First-principles data

crystal	space group	system	theory	remark	result
As$_3$Be$_4$Rb	P4/mmm, No. 123	neutral Rb-site vacancy, 32-atom supercell, referenced to the pure elements	OFR2	doubtful: it includes the strain energy of another functional's geometry	defect formation energy 2.04 eV
Ba$_5$Ca(110) surface	Amm2, No. 38	t$_{film}$ = 9.1 Å	PBEsol	doubtful: the cells may differ in a second way, such as a distortion that only some of them made, so their differences needn't come from the stated change	specific surface energy 0.39 J/m²
Al$_9$Cu$_2$Pt$_4$	P3m1, No. 156	neutral Pt-site vacancy (site 1 of 4), 45-atom supercell	r²SCAN	-	density of states within about 0.4 eV of the Fermi energy 0.187 states/eV per atom
Al$_2$GaN$_4$Y	Pm, No. 6	neutral N-site vacancy (next to 1 Al, 2 Ga and 1 Y), 32-atom supercell	r²SCAN	-	calculated largest spacing between adjacent energy levels near the Fermi level 0.942 eV; calculated E$_{gap}$ (HOMO-LUMO) 0.359 eV
Al$_3$IrTa$_2$(10$\bar{1}$0) surface	P6$_3$/mmc, No. 194	t$_{film}$ = 4.4 Å	PBEsol	-	density of states within about 0.2 eV of the Fermi energy 1.013 states/eV per atom
CaZnO2	P3121	Ag substituting for Zn, 1 in 9	WC	-	net magnetic moment of the simulation cell (spin only) 1 μ_B; maximum site-projected spin moment 0.307 μ_B
BeCN2	I-4m2	-	HISS	-	calculated energy band gap 5.71 eV
monoclinic USeO$_{5}$	P2$_{1}$/m, #11	sheet, 2 monolayers	r2SCAN+D3(BJ)-ATM	-	hole effective mass m$_h$* harmonically averaged over directions 2.928 m0
La2Sc2Bi2P	I4/mmm	(100) surface, 9.7 Å film	HSE06	-	density of states within about 0.2 eV of the Fermi energy 0.817 states/eV per atom
HfPo(001) surface	Fm$\bar{3}$m, No. 225	t$_{film}$ = 5.9 Å	PBEsol+SOC	-	vacuum work function 3.47 eV
MnFe6Al5	Cmmm	-	PBEsol	without LO-TO splitting	highest phonon wavenumber at q = 0 (without LO–TO splitting) 404 1/cm
W3MoSSe7	Pm	-	GFN1-xTB (tight binding)	doubtful: it relaxed to a cell whose proportions differ from the given one's by over 8%	calculated largest spacing between adjacent energy levels near the Fermi level 1.232 eV; calculated E$_{gap}$ (HOMO-LUMO) 1.232 eV
CuHgInTe$_3$	Cm, No. 8	neutral native Cu interstitial, 36-atom supercell, referenced to the pure elements	HSE06	doubtful: it includes the strain energy of another functional's geometry	defect formation energy 1.42 eV
Cl$_2$HTl	P2$_1$/m, No. 11	ultrathin sheet, 2L	r2SCAN+rVV10	-	E$_{vac}$ − E$_{CBM}$ 3.38 eV
FeB-type titanium monosilicide	Pnma, No. 62	-	r²SCAN	-	density of states within about 0.2 eV of the Fermi energy 0.275 states/eV per atom
InBi4Se7	P-3m1	neutral Bi vacancy (site 1 of 2), 36-atom cell	rVV10	doubtful: the average over energy may be far from the value at the Fermi level itself, and can even change the other way	density of states within about 0.4 eV of the Fermi energy 0.193 states/eV per atom